Computed values

With r2SCAN meta-GGA, we obtain for the (001) face of Sc<sub>8</sub>As<sub>4</sub>Se<sub>3</sub> (C2/m, #12) (remark: on the Sc4As3 side of (001), next to Sc) a dissociation barrier of adsorbed NH<sub>3</sub> (r2SCAN) of 0.96 eV, an energy of dissociatively adsorbed NH<sub>3</sub> with adjacent fragments, using the r²SCAN functional of -2.11 eV and a TS energy for NH<sub>3</sub> bond scission calculated with the r2SCAN meta-GGA of -0.063 eV.
Calculations on Rb<sub>3</sub>In<sub>2</sub>Sb<sub>3</sub> (Cmcm, #63) with r2SCAN+rVV10 yield an atomic volume of 37 Å³/atom.
Calculations on Zr<sub>4</sub>C<sub>3</sub>Bi (P6<sub>3</sub>/mmc, #194) with r2SCAN meta-GGA yield a B<sub>0</sub> of 163 GPa.
Calculations on La5IrSb2 (Pnma) with r2SCAN meta-GGA yield an average energy of a set of vacancies of 0.98 eV.